Computed values

Crystal & Space group & Theory & Remark & Result \\
\hline
CuSnO2 & P4mm & vdW-DF & doubtful: it relaxed to a cell whose proportions differ from the given one's by over 8% & E$_{f}$ -0.93 eV/atom \\
As$_{3}$B$_{4}$N & R3m, rhombohedral & GFN1-xTB (tight binding) & - & mean atomic volume 11.4 Å^3/atom \\